DFT results

Task: estimate the r2SCAN meta-GGA result for tetragonal SnZrSr<sub>2</sub>O<sub>6</sub> in I4/m (at p = 6 GPa).
Answer: a 5.667 Å, c 8.208 Å, density ρ 6.062 g/cm³, average nearest-neighbor distance 2.149 Å and average Zr-site bond length (6 nearest neighbors) 2.065 Å